Computed values

Task: estimate the HISS result for interstitial H next to interstitial O in 4H-SiC (space group P63mc) (net spin 1 μB at charge 0 and 0 μB at charge -1, in a metastable form at charge 0) (remark: one charge is never the lowest (negative U); such values missed their lab check).
Answer: vertical emission energy if radiative (electron capture at charge 0) 1.92 eV, vertical photoionization energy (electron release from charge -1) 3.38 eV, vertical emission energy if radiative (hole capture at charge -1) 0.30 eV and vertical photoionization energy (hole release from charge 0) 1.76 eV

Q: What does HSE06 on r2SCAN geometries give for a Zn atom (neighbours O at 1.88 and 1.95 Å; H at 1.75 Å; nearest metal Ga at 2.83 Å; 1.74 Å from the defect) at an O vacancy holding one H (charge 0; as H on metal; the missing O was bonded to 2 In, 1 Ga and 1 Zn; nearest metals Zn at 1.7 Å, Ga at 1.9 Å, In at 2.3 Å, In at 2.6 Å and In at 3.9 Å) in amorphous InGaZnO4 of low density (5.24 g/cm³) (remark: not checked against measurements; a learned potential made the glass; the isotropic part lacks core polarization; this form is never the stable one in HSE06)?
A: The isotropic ⁶⁷Zn hyperfine coupling is 113 MHz, the principal ⁶⁷Zn hyperfine value (smallest in size) is 104 MHz, the principal ⁶⁷Zn hyperfine value (middle in size) is 105 MHz and the principal ⁶⁷Zn hyperfine value (largest in size) is 131 MHz.

Q: What does optB88-vdW//rev-vdW-DF2 give for SiH2I on the Si-terminated (110) surface of Mo3Si precovered with 8.9 Cl/nm² (1.35 nm² cell) (remark: the same calculation in rev-vdW-DF2 missed its lab check on clean surfaces; the layer rearranges into a higher form than its reference, and a lower one may exist; an adsorbed state may be short-lived)?
A: The change in adsorption energy from the clean surface (positive if weaker) is 1.82 eV.

Q: What does HSE06 + one-dimensional multiphonon theory give for a N_{O} center in HfZrO4 (HZO) (space group Pc) (on the O site with 2 Hf + 2 Zr neighbours at a mean 2.19 Å, net spin 1 μB at charge +4 and 0 μB at charge +3) (remark: it has rearranged away from the named sites; one charge is never the lowest (negative U); the host also self-traps holes; the repulsion is overstated; such values missed their lab check badly, and real capture can be far faster)?
A: The direct multiphonon capture cross-section at 300 K (hole capture at charge +3) is 3.7e-19 cm², the direct multiphonon capture cross-section at 150 K (hole capture at charge +3) is 1.5e-20 cm², the direct multiphonon capture cross-section at 450 K (hole capture at charge +3) is 1.6e-18 cm², the direct multiphonon capture coefficient at 300 K (hole capture at charge +3) is 2.7e-12 cm³/s and the activation energy of the capture cross-section near 300 K (hole capture at charge +3) is 0.10 eV.

Q: What does HSE06 on r2SCAN geometries give for an In atom (bonded to 6 O at 2.14 to 2.28 Å) in amorphous In-Ga-Zn oxide (In:Ga:Zn = 2:1:3) (defect-free, quenched sample 6) (remark: such values missed their lab check, which had only other elements; a learned potential made the glass)?
A: The quadrupole coupling C_Q of ¹¹⁵In is -113 MHz.

Task: estimate the hybrid DFT (HSE06) result for a La_{Hf}-Sc_{Hf} pair in monoclinic hafnium oxide (space group P2_1/c) (charge -1, spin 1/2, about C1 symmetry, nucleus: La with 7 O at 2.23 to 2.47 Å, part of the defect, 2.35 Å from the atom with the most spin) (remark: this charge is never the stable one).
Answer: net spin on the atom (in its Voronoi cell) 0.024 electrons, net s spin on the atom (in its PAW sphere) 0.003 electrons, net p spin on the atom (in its PAW sphere) 0.015 electrons, net d spin on the atom (in its PAW sphere) 0.005 electrons and net f spin on the atom (in its PAW sphere) 0.003 electrons

Task: estimate the BEEF-vdW + harmonic transition-state theory on rescaled rev-vdW-DF2 geometries and vibrations result for inward transport of silicon atoms at the (111)-oriented rhodium surface (1.8 Si atoms/nm², from its most stable site on the surface to that 2.15 to 4.3 Å deep) (remark: not checked against measurements; the saddle leads to a state with a displaced host atom).
Answer: log10 of the rate constant in s⁻¹ (200 °C) -15.5, log10 of the rate constant in s⁻¹ (300 °C) -10.6 and log10 of the rate constant in s⁻¹ (400 °C) -7.1

Q: What does rev-vdW-DF2 give for Os3(CO)10H2 in solid form (molecular crystal, space group P-1, 2 formula units per primitive cell) (remark: this method missed its lab check on differences between like compounds; melting and decomposition are ignored; this method overstates metal-organics' vapor pressures, on average over tenfold; this functional's sublimation energies depend on the pseudopotentials)?
A: The log10 of the vapor pressure in Pa (0 °C) is -1.0, the log10 of the vapor pressure in Pa (25 °C) is 0.6, the log10 of the vapor pressure in Pa (50 °C) is 2.0, the log10 of the vapor pressure in Pa (100 °C) is 4.1 and the sublimation temperature at a vapor pressure of 1 Torr is 327 K.

Task: estimate the RPBE//r2SCAN+rVV10 result for the reaction O(surface) + Cl2(g) → 2 Cl(surface) + 1/2 O2(g) on Cl-substituted anatase TiO2(001), with 7.0 O/nm² of the initially bare surface replaced by 2 Cl per O (1.28 nm² cell) (remark: not checked against measurements; a rebuilt layer, which a real surface needn't reach; the starting surface has a lower form).
Answer: mean reaction energy (from zero up to this coverage) -0.02 eV

Task: estimate the DFT (r2SCAN) result for Cu3Sn (space group Pmmn) (D0a structure, axes b < c < a, in tension along [100], other stresses relaxed).
Answer: Young's modulus (at small strain) 128 GPa

Task: estimate the PBE0-D3(BJ)//ωB97X-D3(BJ) result for the precursor complex for the gas-phase SiHCl3 + GeH2 → GeH2ClSiHCl2 insertion (singlet) (remark: not checked against measurements).
Answer: enthalpy at 298 K relative to the separated reactants -33.4 kJ/mol

Q: What does DD-PBE0 on HSE06 geometries give for Cl on O's site next to Zn on Al's site in α-Al2O3 (space group R-3c) (charge +1, spin 1/2, about C1 symmetry, nucleus: Al with 5 O at 1.78 to 2.03 Å and 1 Cl at 2.25 Å, 2.03 Å from the atom with the most spin) (remark: the isotropic part lacks core polarization)?
A: The isotropic ²⁷Al hyperfine coupling a is -10.2 MHz and the axial ²⁷Al hyperfine coupling b (A∥ = a + 2b) is 0.90 MHz.